DFT results

We ran PBEsol+DMFT on a (11-20)-oriented surface of NiTeS2 in R-3m (t_film = 5.1 Å) and found that its largest lasting moment of a d shell in the paramagnet is 0.240 μB, its largest instantaneous moment of a d shell is 1.120 μB and its mass enhancement of the quasiparticles is 1.343.

When Ga_Cu in Cu3AsS4 in P-43m (1-in-12 replacement) is calculated with r²SCAN, the density of states within about 0.4 eV of the Fermi level is 0.342 states/eV per atom.

When a two-dimensional crystal of FeCa2O3Br in P4/nmm (2 layers thick) is calculated with r²SCAN+rVV10 (remark: not the ground state), the density of states within about 0.2 eV of the Fermi level is 0.085 states/eV per atom, the spin polarisation near the Fermi level is -24.85 % and the largest spin moment on one atom is 3.754 μB.

When MnTe in F-43m is calculated with MACE-MPA-0 (machine-learned potential), the longitudinal speed of sound in a polycrystal is 3.403 km/s, the transverse speed of sound in a polycrystal is 1.600 km/s and the elastic Debye temperature is 167.0 K. When MnTe (hexagonal, P63/mmc) is measured, the longitudinal speed of sound is 3.42 km/s (82 K, in 40 kOe magnetic field), the transverse speed of sound is 1.83 km/s (81 K, in 40 kOe magnetic field) and the Debye temperature is 160 K.